Calculated properties

With transition-state theory with Eckart tunneling on ωB97M-V//ωB97X-D3(BJ), we obtain for the gas-phase ligand exchange via proton transfer Ti(CH₃)Cl₃ + HN(CH₃)₂ → Ti(N(CH₃)₂)Cl₃ + CH₄ (remark: this method missed its lab check on rates) a decadic logarithm of the reaction rate constant in cm³ per molecule per second at 100 °C in the high-pressure limit of -22.8, a decadic logarithm of the reaction rate constant in cm³ per molecule per second at 200 °C in the high-pressure limit of -21.3, a decadic logarithm of the reaction rate constant in cm³ per molecule per second at 300 °C in the high-pressure limit of -20.2 and a decadic logarithm of the reaction rate constant in cm³ per molecule per second at 400 °C in the high-pressure limit of -19.4.
With transition-state theory with Eckart tunneling on PBE0-D3(BJ)//ωB97X-D3(BJ), we obtain for the gas-phase oxidative addition Ru(chd)(CO)2 + PH3 → RuH(PH2)(chd)(CO)2 (chd: 1,3-cyclohexadiene) (remark: the same calculation in ωB97M-V missed its lab check on rates; overstated, as the saddle lies below the reactants; may be far slower at low pressure; the pair may be trapped as a complex) a decadic logarithm of the reaction rate constant in cm³ per molecule per second at 100 °C in the high-pressure limit of -9.4, a decadic logarithm of the reaction rate constant in cm³ per molecule per second at 200 °C in the high-pressure limit of -9.4, a decadic logarithm of the reaction rate constant in cm³ per molecule per second at 300 °C in the high-pressure limit of -9.6 and a decadic logarithm of the reaction rate constant in cm³ per molecule per second at 400 °C in the high-pressure limit of -10.0.
Calculations on the abstraction reaction Nb(CH₃O)₅ + OH → Nb(CH₃O)₄(HCHO) + H₂O in the gas phase with transition-state theory with Eckart tunneling on PBE0-D3(BJ)//ωB97X-D3(BJ) (remark: not checked against measurements; in ωB97M-V at 300 °C it's limited by collisions, so only an upper bound; overstated, as the saddle lies below the reactants) yield a decadic logarithm of the reaction rate constant in cm³ per molecule per second at 100 °C in the high-pressure limit of -9.3, a decadic logarithm of the reaction rate constant in cm³ per molecule per second at 200 °C in the high-pressure limit of -9.2, a decadic logarithm of the reaction rate constant in cm³ per molecule per second at 300 °C in the high-pressure limit of -9.2 and a decadic logarithm of the reaction rate constant in cm³ per molecule per second at 400 °C in the high-pressure limit of -9.2.
With transition-state theory with Eckart tunneling on ωB97M-V//ωB97X-D3(BJ), we obtain for the gas-phase ligand exchange Pt(CH2CHCH2)2 + GeH4 → PtH(CH2CHCH2) + GeH3CH2CHCH2 (remark: not checked against measurements) a decadic logarithm of the reaction rate constant in cm³ per molecule per second at 100 °C in the high-pressure limit of -24.9, a decadic logarithm of the reaction rate constant in cm³ per molecule per second at 200 °C in the high-pressure limit of -22.4, a decadic logarithm of the reaction rate constant in cm³ per molecule per second at 300 °C in the high-pressure limit of -20.8 and a decadic logarithm of the reaction rate constant in cm³ per molecule per second at 400 °C in the high-pressure limit of -19.7.
Calculations on the gas-phase reaction NiCl₂ + PH₃ → Ni(PH₂)Cl + HCl with transition-state theory with Eckart tunneling on ωB97M-V//ωB97X-D3(BJ) (remark: this method missed its lab check on rates) yield a decadic logarithm of the reaction rate constant in cm³ per molecule per second at 100 °C in the high-pressure limit of -23.8, a decadic logarithm of the reaction rate constant in cm³ per molecule per second at 200 °C in the high-pressure limit of -21.3, a decadic logarithm of the reaction rate constant in cm³ per molecule per second at 300 °C in the high-pressure limit of -19.6 and a decadic logarithm of the reaction rate constant in cm³ per molecule per second at 400 °C in the high-pressure limit of -18.4.
With transition-state theory with Eckart tunneling on ωB97M-V//ωB97X-D3(BJ), we obtain for the gas-phase reaction GeCl₃OH + H₂O → GeCl₂(OH)₂ + HCl (remark: this method missed its lab check on rates) a decadic logarithm of the reaction rate constant in cm³ per molecule per second at 100 °C in the high-pressure limit of -24.2, a decadic logarithm of the reaction rate constant in cm³ per molecule per second at 200 °C in the high-pressure limit of -22.1, a decadic logarithm of the reaction rate constant in cm³ per molecule per second at 300 °C in the high-pressure limit of -20.7 and a decadic logarithm of the reaction rate constant in cm³ per molecule per second at 400 °C in the high-pressure limit of -19.7.
Calculations on the gas-phase reaction BF₂CH₃ + HF → BF₃ + CH₄ with transition-state theory with Eckart tunneling on CCSD(T)//ωB97X-D3(BJ) (remark: the same calculation in ωB97M-V missed its lab check on rates) yield a decadic logarithm of the reaction rate constant in cm³ per molecule per second at 100 °C in the high-pressure limit of -30.1, a decadic logarithm of the reaction rate constant in cm³ per molecule per second at 200 °C in the high-pressure limit of -26.7, a decadic logarithm of the reaction rate constant in cm³ per molecule per second at 300 °C in the high-pressure limit of -24.5 and a decadic logarithm of the reaction rate constant in cm³ per molecule per second at 400 °C in the high-pressure limit of -22.9.
With transition-state theory with Eckart tunneling on PBE0-D3(BJ)//ωB97X-D3(BJ), we obtain for the vapor-phase reaction of SiH₃N(CH₃)₂ with In(CH₃)₃ to form SiH₂(CH₃)(N(CH₃)₂) and InH(CH₃)₂ (remark: not checked against measurements) a decadic logarithm of the reaction rate constant in cm³ per molecule per second at 100 °C in the high-pressure limit of -27.3, a decadic logarithm of the reaction rate constant in cm³ per molecule per second at 200 °C in the high-pressure limit of -25.0, a decadic logarithm of the reaction rate constant in cm³ per molecule per second at 300 °C in the high-pressure limit of -23.5 and a decadic logarithm of the reaction rate constant in cm³ per molecule per second at 400 °C in the high-pressure limit of -22.4.
With transition-state theory with Eckart tunneling on PBE0-D3(BJ)//ωB97X-D3(BJ), we obtain for the gas-phase ligand exchange NbH3Cp2 + AlH3 → NbH4Cp + AlH2Cp (remark: not checked against measurements; in ωB97M-V at 300 °C it's limited by the products' separation, so only an upper bound) a decadic logarithm of the reaction rate constant in cm³ per molecule per second at 100 °C in the high-pressure limit of -36.9, a decadic logarithm of the reaction rate constant in cm³ per molecule per second at 200 °C in the high-pressure limit of -30.3, a decadic logarithm of the reaction rate constant in cm³ per molecule per second at 300 °C in the high-pressure limit of -25.9 and a decadic logarithm of the reaction rate constant in cm³ per molecule per second at 400 °C in the high-pressure limit of -22.9.
With transition-state theory with Eckart tunneling on r²SCAN-D4//ωB97X-D3(BJ), we obtain for the homogeneous gas reaction of MoBr₄ with N₂O yielding MoOBr₄ and N₂ by transfer of an oxygen atom (remark: the same calculation in ωB97M-V missed its lab check on rates; spin-contaminated; needs a change of spin, so may be far slower; a path in another spin may be far faster; a far lower saddle may exist) a log10 of the high-pressure-limit rate constant (cm³ molecule⁻¹ s⁻¹) for the singlet pathway at 100 °C of -27.5, a log10 of the high-pressure-limit rate constant (cm³ molecule⁻¹ s⁻¹) for the singlet pathway at 200 °C of -24.5, a log10 of the high-pressure-limit rate constant (cm³ molecule⁻¹ s⁻¹) for the singlet pathway at 300 °C of -22.5 and a log10 of the high-pressure-limit rate constant (cm³ molecule⁻¹ s⁻¹) for the singlet pathway at 400 °C of -21.0.
With transition-state theory with Eckart tunneling on r²SCAN-D4//ωB97X-D3(BJ), we obtain for the gas-phase protolysis Rh(CH2CHCH2)3 + CH3C(O)OH → Rh(CH2CHCH2)2(CH3C(O)O) + CH3CHCH2 (remark: the same calculation in ωB97M-V missed its lab check on rates; part of the path wasn't followed, so the barrier may be higher) a decadic logarithm of the reaction rate constant in cm³ per molecule per second at 100 °C in the high-pressure limit of -20.8, a decadic logarithm of the reaction rate constant in cm³ per molecule per second at 200 °C in the high-pressure limit of -19.8, a decadic logarithm of the reaction rate constant in cm³ per molecule per second at 300 °C in the high-pressure limit of -19.0 and a decadic logarithm of the reaction rate constant in cm³ per molecule per second at 400 °C in the high-pressure limit of -18.5.
Calculations on the oxidative addition W(CO)₅(g) + HF(g) → WHF(CO)₅(g) with transition-state theory with Eckart tunneling on PBE0-D3(BJ)//ωB97X-D3(BJ) (remark: the same calculation in ωB97M-V missed its lab check on rates; may be far slower at low pressure) yield a decadic logarithm of the reaction rate constant in cm³ per molecule per second at 100 °C in the high-pressure limit of -21.1, a decadic logarithm of the reaction rate constant in cm³ per molecule per second at 200 °C in the high-pressure limit of -19.3, a decadic logarithm of the reaction rate constant in cm³ per molecule per second at 300 °C in the high-pressure limit of -18.1 and a decadic logarithm of the reaction rate constant in cm³ per molecule per second at 400 °C in the high-pressure limit of -17.2.
With transition-state theory with Eckart tunneling on CCSD(T)//ωB97X-D3(BJ), we obtain for the bimolecular gas-phase exchange ZrH₂F₂ + SiH₄ → ZrH₃F + SiH₃F (remark: not checked against measurements; its basis overbinds saddles with such heavy atoms, so the barrier is probably too low) a decadic logarithm of the reaction rate constant in cm³ per molecule per second at 100 °C in the high-pressure limit of -27.7, a decadic logarithm of the reaction rate constant in cm³ per molecule per second at 200 °C in the high-pressure limit of -24.7, a decadic logarithm of the reaction rate constant in cm³ per molecule per second at 300 °C in the high-pressure limit of -22.7 and a decadic logarithm of the reaction rate constant in cm³ per molecule per second at 400 °C in the high-pressure limit of -21.2.
Calculations on the gas-phase protolysis Ga(C2H5)2(CH3O) + CH3OH → Ga(C2H5)(CH3O)2 + C2H6 with transition-state theory with Eckart tunneling on r²SCAN-D4//ωB97X-D3(BJ) (remark: the same calculation in ωB97M-V missed its lab check on rates) yield a decadic logarithm of the reaction rate constant in cm³ per molecule per second at 100 °C in the high-pressure limit of -19.0, a decadic logarithm of the reaction rate constant in cm³ per molecule per second at 200 °C in the high-pressure limit of -18.2, a decadic logarithm of the reaction rate constant in cm³ per molecule per second at 300 °C in the high-pressure limit of -17.6 and a decadic logarithm of the reaction rate constant in cm³ per molecule per second at 400 °C in the high-pressure limit of -17.1.
With transition-state theory with Eckart tunneling on CCSD(T)//ωB97X-D3(BJ), we obtain for the gas-phase reaction TaCl₄F + HF → TaCl₃F₂ + HCl (remark: the same calculation in ωB97M-V missed its lab check on rates; overstated, as the saddle lies below the reactants; its basis overbinds saddles with such heavy atoms, so the barrier is probably too low) a decadic logarithm of the reaction rate constant in cm³ per molecule per second at 100 °C in the high-pressure limit of -13.0, a decadic logarithm of the reaction rate constant in cm³ per molecule per second at 200 °C in the high-pressure limit of -12.9, a decadic logarithm of the reaction rate constant in cm³ per molecule per second at 300 °C in the high-pressure limit of -12.9 and a decadic logarithm of the reaction rate constant in cm³ per molecule per second at 400 °C in the high-pressure limit of -12.8.
With transition-state theory with Eckart tunneling on r²SCAN-D4//ωB97X-D3(BJ), we obtain for the formation of VO(SiClF₂)Cl₂ from VOCl₃ and SiF₂ via gas-phase insertion (remark: the same calculation in ωB97M-V missed its lab check on rates; may be far slower at low pressure) a decadic logarithm of the reaction rate constant in cm³ per molecule per second at 100 °C in the high-pressure limit of -14.5, a decadic logarithm of the reaction rate constant in cm³ per molecule per second at 200 °C in the high-pressure limit of -14.4, a decadic logarithm of the reaction rate constant in cm³ per molecule per second at 300 °C in the high-pressure limit of -14.3 and a decadic logarithm of the reaction rate constant in cm³ per molecule per second at 400 °C in the high-pressure limit of -14.3.
Calculations on the bimolecular gas-phase exchange RhCl₃ + GeH₄ → RhHCl₂ + GeH₃Cl with transition-state theory with Eckart tunneling on ωB97M-V//ωB97X-D3(BJ) (remark: not checked against measurements; in ωB97M-V at 300 °C it's limited by collisions, so only an upper bound; a ground state's spin is unsure; needs a change of spin, so may be far slower; another path, which needs no crossing of spins, may set the rate; overstated, as the saddle lies below the reactants) yield a log10(k_∞/cm³ molecule⁻¹ s⁻¹) at 100 °C on the triplet surface of -9.5, a log10(k_∞/cm³ molecule⁻¹ s⁻¹) at 200 °C on the triplet surface of -9.5, a log10(k_∞/cm³ molecule⁻¹ s⁻¹) at 300 °C on the triplet surface of -9.6 and a log10(k_∞/cm³ molecule⁻¹ s⁻¹) at 400 °C on the triplet surface of -9.8.
Calculations on the gas-phase protolysis SiCl(CH3)2(OH) + H2O → SiCl(CH3)(OH)2 + CH4 with transition-state theory with Eckart tunneling on PBE0-D3(BJ)//ωB97X-D3(BJ) (remark: the same calculation in ωB97M-V missed its lab check on rates) yield a decadic logarithm of the reaction rate constant in cm³ per molecule per second at 100 °C in the high-pressure limit of -36.0, a decadic logarithm of the reaction rate constant in cm³ per molecule per second at 200 °C in the high-pressure limit of -31.6, a decadic logarithm of the reaction rate constant in cm³ per molecule per second at 300 °C in the high-pressure limit of -28.7 and a decadic logarithm of the reaction rate constant in cm³ per molecule per second at 400 °C in the high-pressure limit of -26.6.
Calculations on the gas-phase ligand exchange Sc(Me-amd)Cp2 + SiH3N(CH3)2 → Sc(N(CH3)2)Cp2 + SiH3N(C(CH3)(NCH3))(CH3) (Me-amd: N,N'-dimethylacetamidinate) with transition-state theory with Eckart tunneling on ωB97M-V//ωB97X-D3(BJ) (remark: not checked against measurements) yield a decadic logarithm of the reaction rate constant in cm³ per molecule per second at 100 °C in the high-pressure limit of -27.3, a decadic logarithm of the reaction rate constant in cm³ per molecule per second at 200 °C in the high-pressure limit of -25.2, a decadic logarithm of the reaction rate constant in cm³ per molecule per second at 300 °C in the high-pressure limit of -23.8 and a decadic logarithm of the reaction rate constant in cm³ per molecule per second at 400 °C in the high-pressure limit of -22.8.
Calculations on the gas-phase addition reaction of MoOCl₃ with BCl₃ giving Mo(BCl₂O)Cl₄ with transition-state theory with Eckart tunneling on PW6B95-D3(BJ)//ωB97X-D3(BJ) (remark: not checked against measurements; may be far slower at low pressure) yield a decadic logarithm of the reaction rate constant in cm³ per molecule per second at 100 °C in the high-pressure limit of -16.0, a decadic logarithm of the reaction rate constant in cm³ per molecule per second at 200 °C in the high-pressure limit of -15.9, a decadic logarithm of the reaction rate constant in cm³ per molecule per second at 300 °C in the high-pressure limit of -15.8 and a decadic logarithm of the reaction rate constant in cm³ per molecule per second at 400 °C in the high-pressure limit of -15.7.
Calculations on the gas-phase protolysis Ni(CH2CHCH2)Cp + HBr → NiCpBr + CH3CHCH2 with transition-state theory with Eckart tunneling on PBE0-D3(BJ)//ωB97X-D3(BJ) (remark: the same calculation in ωB97M-V missed its lab check on rates; needs a change of spin, so may be far slower; another path, which needs no crossing of spins, may set the rate) yield a log10(k_∞/cm³ molecule⁻¹ s⁻¹) at 100 °C on the triplet surface of -19.9, a log10(k_∞/cm³ molecule⁻¹ s⁻¹) at 200 °C on the triplet surface of -18.1, a log10(k_∞/cm³ molecule⁻¹ s⁻¹) at 300 °C on the triplet surface of -17.0 and a log10(k_∞/cm³ molecule⁻¹ s⁻¹) at 400 °C on the triplet surface of -16.1.
Calculations on the gas-phase reaction Mo(MeCp)(CO)(NO) + Si(CH3)(OSiH3)3 → Mo(Si(OSiH3)3)(MeCp)(CH3)(CO)(NO) (second reactant: a molecular model of a methyl; surface modeled: a low-k organosilicate) with transition-state theory with Eckart tunneling on PBE0-D3(BJ)//ωB97X-D3(BJ) (remark: not checked against measurements; part of the path wasn't followed, so the barrier may be higher; overstated, as the saddle lies below the reactants; the pair may be trapped as a complex) yield a decadic logarithm of the reaction rate constant in cm³ per molecule per second at 100 °C in the high-pressure limit of -15.8, a decadic logarithm of the reaction rate constant in cm³ per molecule per second at 200 °C in the high-pressure limit of -16.1, a decadic logarithm of the reaction rate constant in cm³ per molecule per second at 300 °C in the high-pressure limit of -16.3 and a decadic logarithm of the reaction rate constant in cm³ per molecule per second at 400 °C in the high-pressure limit of -16.3.
With transition-state theory with Eckart tunneling on PBE0-D3(BJ)//ωB97X-D3(BJ), we obtain for the gas-phase ligand exchange SiF4 + SiH2I2 → SiF3I + SiH2FI (remark: not checked against measurements) a decadic logarithm of the reaction rate constant in cm³ per molecule per second at 100 °C in the high-pressure limit of -36.8, a decadic logarithm of the reaction rate constant in cm³ per molecule per second at 200 °C in the high-pressure limit of -32.0, a decadic logarithm of the reaction rate constant in cm³ per molecule per second at 300 °C in the high-pressure limit of -28.9 and a decadic logarithm of the reaction rate constant in cm³ per molecule per second at 400 °C in the high-pressure limit of -26.7.
Calculations on the gas-phase protolysis SnCl4 + H2O2 → Sn(OOH)Cl3 + HCl with transition-state theory with Eckart tunneling on CCSD(T)//ωB97X-D3(BJ) (remark: the same calculation in ωB97M-V missed its lab check on rates; its basis overbinds saddles with such heavy atoms, so the barrier is probably too low) yield a decadic logarithm of the reaction rate constant in cm³ per molecule per second at 100 °C in the high-pressure limit of -23.3, a decadic logarithm of the reaction rate constant in cm³ per molecule per second at 200 °C in the high-pressure limit of -21.2, a decadic logarithm of the reaction rate constant in cm³ per molecule per second at 300 °C in the high-pressure limit of -19.8 and a decadic logarithm of the reaction rate constant in cm³ per molecule per second at 400 °C in the high-pressure limit of -18.8.